DFT-r2SCAN gives an orthorhombic Sr3Lu2Fe2Nb2As2N6S(001) slab [Immm] an E_surf of 0.49 J m⁻². DFT-r2SCAN gives a hexagonal HfNbMn3Fe(0001) slab [P6_3mc] an E_surf of 2.33 J m⁻². DFT-r2SCAN gives the (11-21) surface of Zn3AuInO5 [P3m1] (remark: may be polar) an E_surf of 1.27 J m⁻². DFT-r2SCAN gives a cubic Co2TiIn(110) slab [Fm-3m] an E_surf of 1.96 J m⁻².